DFT results

With r²SCAN ΔSCF on r²SCAN+rVV10 geometries, we obtain for a Si atom (bonded to O and 3 C) of intact adsorbed SiMe3(OEt) on hydroxyl-covered monoclinic ZrO2(-111) with a bridging OH density of 4.5 × 10¹⁴ cm⁻² (θ = 0.75 nm⁻²) (remark: its lab check passed, but had no case like this; a bond of the surface opens) an E_B(Si 2p3/2) (adsorbate-free surface E_vac = 0, calibrated to one experimental line) of 106.45 eV.
With r²SCAN, we obtain for an O atom (bonded to 1 In and 3 Zn; 3.09 Å from the defect) at an O vacancy holding two H (charge 0; as two H on metals; the missing O was bonded to 2 In and 2 Zn; nearest metals Zn at 1.9 Å, In at 2.4 Å, Zn at 2.6 Å, In at 2.8 Å and Zn at 3.0 Å) in amorphous In-Zn oxide (In:Zn = 1:2) (remark: such values missed their lab check; a learned potential made the glass) a C_Q(¹⁷O) of -1.15 MHz and an asymmetry parameter of the nuclear quadrupole interaction of 0.70.
Calculations on one Ne atom in a-MgAl2O4 (at one cell's bottleneck, in a ring of 5 Al and 5 O atoms, centred 1.16 Å from the nearest atom of the undisturbed glass, closest contact Ne to Al 2.15 Å, at the transition state) with r²SCAN+rVV10 (remark: a learned potential made the glass; bonds of the glass change) yield an atoms-in-molecules (AIM) charge on neon of -0.08 e, a maximum displacement magnitude among the glass matrix atoms of 1.08 angstrom and a glass-network distortion energy ΔE_dist of 1.41 eV.
With r²SCAN+rVV10, we obtain for a surface Hf atom (bonded to 6 O, and to O of the adsorbate; 1.1 Å below the adsorbate-free surface's top heavy atom; one of 3 alike) beside the adsorbed product of the step Ti(OiPr)4 → Ti(OiPr)3* + OiPr* on bare monoclinic HfO2(-111) (coverage 0.76 per nm²) (remark: the product may have lower forms) a Hf-O bond length (min) of 2.06 angstrom, a Hf-O bond length (max) of 2.21 angstrom and a Hf–O(ads) bond length of 2.25 angstrom.
With RPBE//r²SCAN+rVV10, we obtain for Cl-terminated Ge(111) (one Cl per top Ge) with 7.2 O per nm² adsorbed (1.25 nm² slab cell) (remark: a rebuilt layer, which a real surface needn't reach; r2SCAN+rVV10 missed its lab check on level shifts) a vacuum potential energy step change from the unmodified surface, relative to the deep-slab potential of 0.13 eV.
Calculations on the gas-phase addition CrO2Cl2 + NH3 → Cr(NH2O)(OH)Cl2 with ωB97X-D3(BJ) yield a transition-state entropy at 298 K and 1 bar relative to the separated reactants, triplet path, step 1 of 2 of -117.6 J/(mol K) and a ZPVE correction to ΔH‡ (triplet path, step 1 of 2, separated-reactant reference) of 2.8 kJ/mol.
Calculations on a Si dangling bond back-bonded to two C and one O near the SiO2/3C-SiC(001) interface (0.7 Å into the 3C-SiC from interface 1, total charge 0, reaction: Si• + H2 → Si-H + H) with r²SCAN + harmonic transition-state theory (remark: one path at one site in one model; only H's modes are counted; no tunnelling; the same calculation in HSE06 missed its lab check) yield a k_H/k_D for the forward reaction at 125 °C of 4.0 and a k_H/k_D for the forward reaction at 400 °C of 2.6.
Calculations on Sn substituting for Ir at the Σ5 (310)[001] symmetric tilt grain boundary in IrAl with the CsCl structure (Ir substitutional site, 2.1 Å off the boundary plane, 1 solute/0.85 nm²) with r²SCAN (remark: not checked against measurements) yield a segregation energy relative to a substitutional site in bulk IrAl (negative = favorable segregation) of -1.63 eV.
Calculations on H interstitial in amorphous In-Sn-O (In:Sn = 9:1) (153-atom supercell, sample 6) with HSE06 (remark: a learned potential made the glass; not checked against measurements; the RPA puts such levels lower in energy) yield a depth of the (+1/-1) level below the conduction band edge with each charge state at its most stable site and only the hydride counted at -1 of -1.57 eV and a (+1/-1) charge transition level below the conduction band minimum, between the most stable site of each charge state of -1.09 eV.
Calculations on Si segregated to the coincidence interface between Rh(111) and TiN(001) (solute on an Rh site 3.3 Å from the interface, one per 1.00 nm², 16:11 cell match, 4.3° rotation, TiN strain 2.4% and -0.8%) with r²SCAN (remark: not checked against measurements; an idealized interface, with no sites tried inside the TiN) yield a segregation energy from substitutional solution in bulk rhodium (negative when the solute is bound) of -0.13 eV.
Calculations on a boron–silicon defect pair (B_Si–Si_N) in beta-silicon nitride (N site with 3 Si ligands, mean bond length 1.73 Å, net spin moment 0 μB when the charge is 0 and 1 μB when it is -1) with HISS (remark: the same atoms are lower as another defect; one charge is never the lowest (negative U)) yield a ΔQ (0/-1) of 3.05 amu^½ Å and a largest shift in atomic position between the relaxed 0 and -1 charge states of 0.45 angstrom.
Calculations on a C atom (in CH3; bonded to 3 H, and to Si and Co of the surface) of reacted InMe3 (split into CH3In (on Co and Si), CH3 (on Co and Si) and CH3 (on Si)) on pristine CoSi2(111) terminated by a complete Si–Co–Si triple layer (θ = 0.91 nm⁻²) with r²SCAN ΔSCF on r²SCAN+rVV10 geometries (remark: not checked against measurements; other products may be lower) yield a C 1s CLS (ref.: C bonded to 3 H and In in InMe3 gas, WF of adsorbate-free surface added) of -0.19 eV, an initial-state part of the C 1s shift (relative to C bonded to 3 H and In in gaseous InMe3, after adding the adsorbate-free surface's work function) of 2.27 eV and a final-state (screening) part of the C 1s shift (relative to C bonded to 3 H and In in gaseous InMe3, after adding the adsorbate-free surface's work function) of -2.46 eV.